Calculated properties

1. Mg5Pd4In4 (space group P-1), neutral Mg vacancy (site 1 of 2), 26-atom cell: r2SCAN meta-GGA (remark: doubtful) density of states within about 0.4 eV of the Fermi level 0.292 states/eV per atom
2. V2Fe5Pt (space group C222): SCAN+rVV10 (remark: doubtful) density of states within about 0.4 eV of the Fermi level 0.792 states/eV per atom, spin polarisation near the Fermi level -58.45 %, largest spin moment on one atom 2.532 μB
3. rhombohedral Na₂CaPbCl₆ (space group R3), Br_{Cl} (site 2 of 2), 1/18 substitution: DD-r2SCANH calculated widest gap near the Fermi level 6.979 eV, calculated gap between filled and empty levels 6.979 eV
4. trigonal CrWCN (space group P3m1): MACE-MPA-0 (machine-learned potential) (remark: without LO-TO splitting) highest zone-center phonon 454 cm-1
5. trigonal Ba₆RhSb₂ (space group P31m), V_{Ba}⁰ (12-fold site), supercell size: 27 atoms: DFT (PBEsol) density of states within about 0.4 eV of the Fermi level 0.770 states/eV per atom
6. rhombohedral ordered GaSe₀.₅S₀.₅ (space group R-3m), N_{S}, 1/8 substitution: r2SCAN+D3(BJ) lattice constant a 3.660 Å, lattice constant c 46.23 Å, mean distance from the doped site to its 3 nearest neighbours 1.934 Å, change in volume per atom -3.189 %
7. orthorhombic NbWS₃Te (space group Pmm2): HISS density of states within about 0.4 eV of the Fermi level 0.252 states/eV per atom
8. orthorhombic SrIrIn₄ (space group Pmma), Pb_{In} (next to 2 Ir), 1/16 substitution: rMS-RPBEl density of states within about 0.4 eV of the Fermi level 0.247 states/eV per atom
9. trigonal Ni₉AgAu₂C₃ (space group P-3m1): r2SCAN meta-GGA (remark: doubtful) volume 11 Å³/atom
10. Ca3C3Cl2 (space group Cmcm), Sc substituting for Ca (8-fold site), 1 in 12: r2SCAN+D3(BJ)-ATM net spin moment of the cell 1 μB, largest spin moment on one atom 0.311 μB
11. monoclinic Ga₄Al₃P₂As₅ (space group Cm), As_{Ga}⁰ (site 4 of 4), 42-atom supercell, elemental reference states: DFT-LDA (remark: doubtful: it includes the strain energy of another functional's geometry) formation energy 2.0 eV
12. tetragonal V₄AgTe₈ (space group I-4m2), I_{Te} (4-fold site), 1/16 substitution: PET-OMat-S (machine-learned potential) substitution energy -0.1 eV
13. monoclinic VSnSe₄ (space group C2/m): PBEsol+DMFT largest lasting moment of a d shell in the paramagnet 0.914 μB, largest instantaneous moment of a d shell 1.999 μB, mass enhancement of the quasiparticles 1.694
14. SrBeSbH (space group P3m1), neutral Be interstitial, 72-atom cell: r2SCAN+D4 (remark: doubtful: the moment doesn't fit the electron count, so bands are partly filled on this k-mesh) net spin moment of the cell 0.998 μB, largest spin moment on one atom 0.198 μB
15. Ca2ZrO4 (space group Pbam), (010) surface, 9.8 Å film: rigid-ion Morse (force field) surface energy 1.4 J/m2
16. BaZnAlSi2 (space group I-4m2): r2SCAN+rVV10+SOC density of states within about 0.4 eV of the Fermi level 0.347 states/eV per atom
17. orthorhombic Fr₉BiSb₂ (space group Immm): OFR2 (remark: doubtful: it includes the strain energy of another functional's geometry) formation energy -0.4 eV/atom
18. orthorhombic ZrNiSi (space group Pnma), Zr_{Ni}⁰, 24-atom supercell, elemental reference states: r2SCAN+rVV10 formation energy 2.7 eV
19. BaSr2AlO4F (space group I4/mcm), Bi substituting for Sr, 1 in 8: DFT (PBEsol) substitution energy 6.0 eV
20. trigonal Cd₂Hg₄STe₅ (space group P3m1), S_{Te}⁰ (site 5 of 5), supercell size: 36 atoms: DFT-LDA calculated gap between filled and empty levels 0.000 eV
21. hexagonal KSrSb (10-10) (space group P6₃/mmc), 15.0 Å thick film: SCAN+rVV10 (remark: doubtful: it includes the strain energy of another functional's geometry) surface energy 1.0 J/m2
22. trigonal Ta₄W₂Mo₃ (space group P-3m1): SevenNet-l3i5 (machine-learned potential) volume 17 Å³/atom
23. tetragonal SrCa₂Zn₂ (100) (space group I4/mmm), 7.4 Å thick film: r2SCAN meta-GGA surface energy 0.5 J/m2
24. tetragonal Mn₃Si₄ (space group I4/mmm): HSE12s density of states within about 0.4 eV of the Fermi level 0.236 states/eV per atom, spin polarisation near the Fermi level -34.37 %, largest spin moment on one atom 2.985 μB